| formula | space group | system | functional | result |
|---|---|---|---|---|
| SrCuMnGe2 | F222 | I-4m2 order | LDA | net moment 0.6 μB per atom |
| Zr3GeO8 | I-42m | 4.5 GPa | WC | hole mass (harmonic mean over directions) 1.868 m_e |
| BAlN2 | Pca21 | - | GGA-PBEsol | hole mass (harmonic mean over directions) 0.658 m_e |
| HgCd2Se2Te | Cm | - | PET-OMat-S (machine-learned potential) | bulk modulus 39 GPa |